K3Ba2PuO6 [No. 12]; DFT-r2SCAN; hole effective mass along the b axis: 4.6 m_0; m* of holes at 2° from the normal to (100): 10 m_0; m_h* (2° from c): 41 m_0